Calculated properties

compound	symmetry	case	theory	remark	low-frequency dielectric constant
CdPb$_3$Se$_4$	#12	-0.75% equibiaxial strain in (010)	r²SCAN	doubtful	111.6